[r2SCAN and r2SCAN+rVV10] La3Au3Sb4 [I-43d] (remark: signs depend on the cell's orientation): ionic Pockels tensor component r41^ion = -0.10 pm/V